cubic Ga2IrRu [Fm-3m]
functional: vdW-DF-C09
density of states within about 0.2 eV of the Fermi level: 0.342 states/eV per atom

trigonal HgMg2Se8Zn5 [P3m1]
functional: PET-OMat-S+D3(BJ) (machine-learned potential)
energy of formation: -0.72 eV/atom

TiRhP [F-43m]
functional: PBEsol
remark: without LO-TO splitting
top optical phonon: 290 cm-1

tetragonal Mg3SnTe4 [P4/mmm]
functional: vdW-DF
shear modulus (Hill average): 28.07 GPa
Young's modulus (Hill average): 68.65 GPa
elastic constant C11: 74.04 GPa
elastic constant C12: 28.49 GPa
elastic constant C13: 19.68 GPa
elastic constant C33: 88.05 GPa

triclinic PtSe6Sr [P-1]
functional: r2SCAN
remark: without LO-TO splitting
top optical phonon: 263 cm-1

rhombohedral As2CdSn2 [R-3m]
functional: HSE06
lowest optical phonon at the zone centre (negative if imaginary): 60.62 cm⁻¹

CdHgSeTe [Pm], +0.8% uniaxial strain along [001]
functional: PBEsol
remark: without LO-TO splitting
top optical phonon: 170 cm-1

orthorhombic C4NbV3 [Pmmm]
functional: MACE-MPA-0 (machine-learned potential)
shear modulus (Hill average): 182.7 GPa
Young's modulus (Hill average): 460.8 GPa
Poisson's ratio (Hill average): 0.261
longitudinal speed of sound in a polycrystal: 9.449 km/s
transverse speed of sound in a polycrystal: 5.373 km/s
elastic Debye temperature: 835.7 K